First-principles data

r2SCAN+rVV10 run on Cs2Cd3Te4 in Ibam, orthorhombic finished: electron mass (along c) = 0.19 m_e, electron mass (along a) = 0.24 m_e, electron mass (along b) = 0.24 m_e
r2SCAN+rVV10 run on Rb3TbY2S6 in C2/m finished: mean Bader charge (Rb) = 0.80 e, mean Bader charge (Tb) = 1.96 e, mean Bader charge (Y) = 2.04 e, mean Bader charge (S) = -1.41 e
r2SCAN run on ScZrCoNi in F-43m, cubic finished: bulk modulus = 120 GPa
r2SCAN run on PdTeSe in Pmn2_1, orthorhombic finished: mean Bader charge (Pd) = 0.02 e, mean Bader charge (Te) = 0.31 e, mean Bader charge (Se) = -0.33 e
r2SCAN+rVV10 shifted to the HSE06 gap run on YMnInS3 in Pnma, orthorhombic finished: refractive index at 589 nm (along a) = 2.90, refractive index at 589 nm (along b) = 2.90, refractive index at 589 nm (along c) = 2.88
r2SCAN+rVV10 run on C20H20MnN2O8 in P-1, triclinic finished: magnetisation = 0.13 T
r2SCAN run on RbBeH3 in P2_1/c, monoclinic finished: r2SCAN gap without the coupling = 4.75 eV
r2SCAN run on Ni2Pt3Zn in P4/mmm, tetragonal finished: interband ε2 (0.5 eV) = 88, interband ε2 (0.75 eV) = 51, interband ε2 (1 eV) = 35, interband ε2 (1.25 eV) = 30, interband ε2 (1.5 eV) = 26, interband ε2 (2 eV) = 21
r2SCAN run on ordered RuGa0.5Al0.5 in P4/mmm, tetragonal, Ru-99 Mossbauer data finished: isomer shift against Ru metal (Ru) = -0.48 mm/s, quadrupole coupling (Ru) = -0.01 mm/s, field gradient Vzz (Ru) = -0.09 ×10²¹ V/m², field gradient's asymmetry (Ru) = 0.00
r2SCAN+rVV10 run on GeSe in R-3m, rhombohedral finished: elastic constant (C11) = 121 GPa, elastic constant (C12) = 30.3 GPa, elastic constant (C13) = 11.4 GPa, elastic constant (C33) = 26.6 GPa, elastic constant (C44) = 10.6 GPa, elastic constant (C14) = 5.1 GPa
r2SCAN run on CuIn3 in Pnma finished: reflectance (450 nm) = 87 %, reflectance (550 nm) = 87 %, reflectance (633 nm) = 87 %, reflectance (650 nm) = 87 %
r2SCAN run on Ba3Mg7Sn4 in C2/m finished: states at the Fermi level per eV per atom of its element (Ba 5d) = 0.45, states at the Fermi level per eV per atom of its element (Sn 5s) = 0.024, states at the Fermi level per eV per atom of its element (Sn 5p) = 0.40
r2SCAN+U run on Li3UO4 in I4/mmm, tetragonal finished: bulk modulus = 104 GPa
r2SCAN run on ordered Na0.5Li0.5Al2SiO6H in C2, monoclinic finished: hole mass (along b) = 22 m_e, hole mass (at 24° from a) = 33 m_e, hole mass (at 14° from [101]) = 47 m_e
r2SCAN shifted to the HSE06 gap run on KPd2(PO4)3 in R-3, rhombohedral finished: onset of direct absorption at 1 per μm = 2.94 eV, calculated onset above band gap = 0.05 eV, onset of direct absorption at 10 per μm = 3.03 eV, direct absorption at 589 nm = 0.00 per μm, efficiency of an ideal solar cell 0.5 μm thick by direct absorption = 5.3 %
r2SCAN run on Ca2Cu3Ga4Si in P-4m2, tetragonal finished: reflectance (450 nm) = 53 %, reflectance (550 nm) = 50 %, reflectance (633 nm) = 53 %, reflectance (650 nm) = 53 %